DFT (PBE) run on ordered Ga₀.₅Al₀.₅N (P3m1, No. 156), neutral gallium interstitial, 36-atom supercell, referenced to the pure elements finished: formation enthalpy = 9.0 eV
DFT (PBE) run on Hf3TiC2N2 (P4mm), Se substituting for N (next to 2 Hf and 4 Ti), 1 in 8 finished: density of states N(E) averaged over approximately EF ± 0.4 eV = 0.212 states/eV per atom